DFT results

Crystal, Symmetry, Functional, Result
YPdMgGe2, I-4m2, MACE-MPA-0 (machine-learned potential), elastic constant C44 38.25 GPa; Poisson's ratio (Hill average) 0.308; longitudinal speed of sound in a polycrystal 4.718 km/s; transverse speed of sound in a polycrystal 2.486 km/s; elastic Debye temperature 309.7 K
LuAlTa2O8, Imm2, DFT (PBEsol), shear modulus (Hill average) 95.13 GPa; Young's modulus (Hill average) 247.8 GPa; Poisson's ratio (Hill average) 0.303; longitudinal speed of sound in a polycrystal 6.355 km/s; transverse speed of sound in a polycrystal 3.380 km/s
PtTeO3, P2_1/m, mTASK, hole mass (harmonic mean over directions) 1.872 m_e
YLuInO2, I4mm, r2SCAN meta-GGA, lowest optical phonon at the zone centre (negative if imaginary) 56.69 cm⁻¹